Simulation summary

Calculations on Sb2Te2Se3 [C2/m] with rev-vdW-DF2 (remark: doubtful: the cell and its end members may not have kept one structure) yield a mixing enthalpy with respect to C2/m Sb2Te5 and C2/m Sb2Se5 of -7.725 meV atom⁻¹.